AlAs(110) surface without adsorbates, reaction N (adatom) + As (top layer) → N (top layer) + As (adatom) (an adatom's exchange into the top layer), 1.36 nm² slab cell | r2SCAN+rVV10 (remark: not checked against measurements; a lower path may exist) | barrier height 0.26 eV | reverse barrier height E$_{b}$,rev 1.47 eV
H-terminated Si(100)-(2×1), one H per dimer atom, etch step (*Si)2SiF2 + H2O(g) → (*Si)SiF2(OH) + *SiH (H2O breaking the Si-Si back bond; once the site has reacted with 1 HF), lateral cell area of 1.18 nm² | r2SCAN+rVV10 (remark: this method missed its lab check on barriers) | intrinsic barrier from the adsorbed state 1.24 eV | energy of the transition state relative to the isolated reactants 0.98 eV | transition-state energy relative to the final state, E$_{TS}$ − E$_{FS}$ 1.85 eV | effective activation energy E$_{a}$,eff (largest uphill climb from any state to a later one) 1.24 eV
F-covered amorphous HfO$_{2}$ (6.7 F atoms/nm²), ligand transfer F* + AlH(CH3)2 → H* + AlF(CH3)2, which hands H to a top Hf atom (originally bonded to 5 F and 1 O), lateral cell area of 1.19 nm² | rev-vdW-DF2//r2SCAN+rVV10 (remark: r2SCAN+rVV10 missed its lab check on barriers; a higher saddle may lie on the way; a lower path may exist; one patch of a glass that a learned potential made; the barrier may be largely the molecule's release from another site; the surface is metastable, as it has a lower form) | intrinsic barrier from the adsorbed state 1.29 eV | energy of the transition state relative to the isolated reactants -0.43 eV | activation energy of the reverse reaction, measured from the adsorbed products 0.72 eV | overall activation barrier including product desorption (maximum energy increase from any state to a subsequent one) 1.96 eV
α-cristobalite SiO$_{2}$(101) at a single-silanol coverage of 4.9 groups/nm², etch step (*O)3SiF + CF4(g) → (*O)2SiF2 + *OCF3 (CF4 breaking the Si-O back bond), periodic slab with a lateral area of 1.63 nm² | HSE06-D3(BJ)//r2SCAN+rVV10 with a ωB97M-V cluster correction (remark: r2SCAN+rVV10 missed its lab check on barriers) | ΔE‡ relative to the adsorbed reactants 3.64 eV | E(TS) − E(separated reactants) 3.46 eV | back-reaction barrier 3.01 eV | largest energy rise from any state to a later one on the reaction profile (overall barrier) 3.64 eV
amorphous Si$_{3}$N$_{4}$ functionalized with NH$_{2}$ (4.3/nm²) and NH (4.3/nm²), etch step (*N)SiF3 + HF(g) + NH3(g) → *NH + NH3(g) + SiF4(g) (HF breaking the last Si-N back bond, with NH3 as the proton's relay; once the site has reacted with 2 HF; the site also has a dative bond to *NH2), scission of the 1.73 Å bond at five-coordinate Si, initially bound to F (1.61, 1.61, 1.63 Å) and N (1.73, 2.15 Å), 1.16 nm² cell | rev-vdW-DF2//r2SCAN+rVV10 (remark: r2SCAN+rVV10 missed its lab check on barriers; a higher saddle may lie on the way; its edge-sharing tetrahedra may be unusually reactive; one patch of a glass that a learned potential made; one site of one small amorphous model; the surface is metastable, as it has a lower form) | ΔE‡ relative to the adsorbed reactants 1.06 eV | E(TS) − E(separated reactants) -0.27 eV
clean TiN (100) facet, reaction [C5H4N]* + Hf(NMe2)4 → NMe2* + [C5H4N]Hf(NMe2)3* (Hf(NMe2)4 = tetrakis(dimethylamido)hafnium) at a full inhibitor layer of pyridine (bound by pyridine → C5H4N* + ½ H2; 4.5 per nm²), less one molecule per cell,, lateral cell area: 1.78 nm² | optB88-vdW//r2SCAN+rVV10 (remark: not checked against measurements; from a constrained structure, not a true saddle; its electronic state is in doubt) | transition-state energy relative to the adsorbed state 3.39 eV
otherwise H-covered Ge(001)-2×1, reaction Si3H8(g) → Si2H5* + SiH3* (dissociative adsorption) at the two atoms of one dimer (bare Ge and bare Ge), 2.56 nm² cell | r2SCAN+rVV10 (remark: this method missed its lab check on barriers; one fragment hasn't reached its own site) | forward reaction barrier from the adsorbed state 0.31 eV | apparent activation energy (TS relative to the separated reactants) -0.21 eV | maximum uphill energy along the reaction pathway, from any state to any later one 0.31 eV
clean W(110), reaction SiMe2(C2H4CF3)(NMe2) → SiMe2(C2H4CF3)* + NMe2* (SiMe2(C2H4CF3)(NMe2) = (dimethylamino)dimethyl(3,3,3-trifluoropropyl)silane), lateral cell area: 1.13 nm² | optB88-vdW//r2SCAN+rVV10 (remark: r2SCAN+rVV10 missed its lab check on barriers; a lower path may exist; crowded by its periodic images) | transition-state energy relative to the adsorbed state 0.89 eV | apparent barrier (transition state vs. separated reactants) -0.41 eV
OH-terminated 4H-SiC(0001) (one OH per surface Si atom), reaction Mo(CO)6 → Mo(CO)5* + CO, lateral cell area: 0.98 nm² | r2SCAN+rVV10 (remark: this method missed its lab check on barriers; on the hexagonally stacked one of this polytype's two terraces) | transition-state energy relative to the adsorbed state 1.49 eV | apparent barrier (transition state vs. separated reactants) 1.07 eV
clean Cu(111), reaction SiH2I2 → SiHI2* + H*, lateral cell area: 0.88 nm² | RPBE//r2SCAN+rVV10 (remark: r2SCAN+rVV10 missed its lab check on barriers; the adsorbed molecule has a nearly broken bond) | transition-state energy relative to the adsorbed state 1.04 eV
amorphous Al2O3 with 7.2 OH per nm², reaction O-H* + HfCl4 → O-HfCl3* + HCl (first ligand exchange), 1.11 nm² cell | HSE06-D3(BJ)//r2SCAN+rVV10 (remark: r2SCAN+rVV10 missed its lab check on barriers; one patch of a glass that a learned potential made; other bonds change too; the saddle may be that of another motion) | forward reaction barrier from the adsorbed state 0.84 eV | apparent activation energy (TS relative to the separated reactants) -1.88 eV | ΔE‡_rev (referenced to an intermediate) 0.09 eV | effective energy barrier including the desorption step (largest climb from any state to any later state) 1.10 eV
hydroxylated m-ZrO$_{2}$($\bar{1}$11) surface (4.5 bridging OH/nm²), reaction Hf(MeCp)2Me(OMe) → Hf(MeCp)2(OMe)* + Me* (Hf(MeCp)2Me(OMe) = methoxo(methyl)bis(methylcyclopentadienyl)hafnium), lateral cell area: 1.33 nm² | HSE06-D3(BJ)//r2SCAN+rVV10 (remark: r2SCAN+rVV10 missed its lab check on barriers; includes a rearrangement of the surface) | transition-state energy relative to the adsorbed state 1.11 eV
Ir(111), with a quarter layer of O in fcc hollows (2×2), etch step *Ir + *OH + HBr(g) → *Ir-Br + H2O(g) (HBr turning OH into H2O; once the site has reacted with 1 HBr), lateral cell area of 1.02 nm² | r2SCAN+rVV10 (remark: not checked against measurements; no saddle was found; the barrier from the intact adsorbed state is unknown; the reference surface relaxed to a lower form) | transition-state energy relative to the initial state of the path 0.00 eV | overall activation barrier including product desorption (maximum energy increase from any state to a subsequent one) 0.68 eV
rebonded SB step model of otherwise clean Si(001)-(2 × 1), reaction Br* + H* → HBr(g) (recombinative desorption) at two neighbouring rebonded atoms at a step's foot (Ge-Br and Ge-H), 4.73 nm² slab cell | r2SCAN+rVV10 (remark: this method missed its lab check on barriers; a structure isn't fully relaxed; no saddle was found; the steps were kept buckled, though a level form with spins is lower in some methods) | barrier height 2.31 eV
SiN:H (Si-rich, amorphous, H content 13 at.%, model Si$_{52}$N$_{56}$H$_{16}$), reaction Si-N + H2 → Si-H + H-N of one molecule with one Si-N bond, at the bond with the lowest TS energy found | rev-vdW-DF2 on r2SCAN+rVV10 geometries (remark: barely checked against measurements; the glass is a bond-switching model; probably about 0.2 eV too low, to judge by coupled cluster on molecules) | energy barrier relative to the most stable pre-reaction complex at the bond 1.44 eV
clean GaN(10-10), reaction NH3(g) → NH2* + H* (dissociative adsorption; NH2 goes to the Ga atom and H to the N atom) at two top atoms that surface each other across a trough (bare Ga and bare N), 1.32 nm² cell | HSE06-D3(BJ)//r2SCAN+rVV10 (remark: r2SCAN+rVV10 missed its lab check on barriers) | forward reaction barrier from the adsorbed state 0.21 eV | apparent activation energy (TS relative to the separated reactants) -1.43 eV | reverse barrier height E$_{b}$,rev 0.27 eV
clean Mo(110), reaction [C4H9O3P]H* + MoCl5 → [C4H9O3P]MoCl4* + HCl at a full inhibitor layer of butylphosphonic acid (bound by BuPO3H2 → PC4H10O3* + ½ H2; 5.9 per nm²), lateral cell area: 1.54 nm² | r2SCAN+rVV10 (remark: not checked against measurements; from a constrained structure, not a true saddle; the adsorbed precursor is ionized, so this holds only at about one per cell) | transition-state energy relative to the adsorbed state 5.02 eV
clean Ru(0001), reaction CH3S* → CH3* + S* at a full inhibitor layer of methanethiol (bound by MeSH → CH3S* + ½ H2; 6.3 per nm²), lateral cell area: 1.57 nm² | optB88-vdW//r2SCAN+rVV10 (remark: r2SCAN+rVV10 missed its lab check on layers' densities and losses) | activation energy E$_{a}$ 0.73 eV
otherwise H-terminated Si$_{0.75}$Ge$_{0.25}$(001)-(2×1), coherently strained to Si (−1.0% strain), reaction Cl* + H* → HCl(g) (recombinative desorption) at the two atoms of one dimer (Si-Cl and Si-H), 2.36 nm² slab cell | r2SCAN+rVV10 (remark: this method missed its lab check on barriers; one random arrangement of the alloy; the saddle may be that of another motion) | barrier height 2.81 eV | reverse reaction barrier relative to the adsorbed product state 0.01 eV | effective energy barrier including the desorption step (largest climb from any state to any later state) 3.04 eV
amorphous Si$_{2}$N$_{2}$O functionalized with NH$_{2}$ at 1.7/nm², OH at 3.4/nm² and NH at 3.4/nm², reaction N-H* + MoOCl4 → N-MoOCl3* + HCl, lateral cell area: 1.18 nm² | HSE06-D3(BJ)//r2SCAN+rVV10 (remark: r2SCAN+rVV10 missed its lab check on barriers; a lower path may exist; its edge-sharing tetrahedra may be unusually reactive; one patch of a glass that a learned potential made; other bonds change too; the slab has a lower form) | transition-state energy relative to the adsorbed state 0.95 eV | apparent barrier (transition state vs. separated reactants) -0.30 eV
AlN(0001), with NH2 on three in four of the top Al atoms and NH3 on the rest, reaction NH2* + aniline → NHPh* + NH3, 1.00 nm² cell | HSE06-D3(BJ)//r2SCAN+rVV10 (remark: r2SCAN+rVV10 missed its lab check on barriers; a higher saddle may lie on the way; the polar slab has an unscreened field; the saddle may be that of another motion) | transition-state energy relative to the adsorbed state 1.92 eV | apparent barrier (transition state vs. separated reactants) 1.27 eV
a-CaMgSi$_{2}$O$_{6}$, reaction Si-O + H2O → Si-OH + H-O of one molecule with one Si-O bond, average of 3 typical bonds | rev-vdW-DF2 on r2SCAN+rVV10 geometries (remark: barely checked against measurements; a learned potential made the glass; probably about 0.2 eV too low, to judge by coupled cluster on molecules; the search is unsure in glasses with a metal; at some sites the attacked bond doesn't fully break; includes the molecule's move from another atom, where it may react more easily; at some sites a higher saddle may lie on the way) | energy barrier relative to the most stable pre-reaction complex at the bond 1.13 eV